DFT results

Crystal  Symmetry  Case  Functional  Remark  Result
Y4ScSe7  Cm  -  r2SCAN+D3(BJ)-ATM  -  density of states within about 0.4 eV of the Fermi level 0.220 states/eV per atom
La8Ge5Sb  I-4  neutral Sb-on-Ge antisite (site 2 of 2), 28-atom cell, from the pure elements  DFT-PBEsol  -  formation energy -0.7 eV
Ca2ZrSnN4  P2/m  -  DFT (r2SCAN)  -  formation energy -1.2 eV/atom
La2NiAgZn  P21/m  (010) surface, 9.0 Å film  HISS+SOC  doubtful: it includes the strain energy of another functional's geometry  surface energy 1.0 J/m2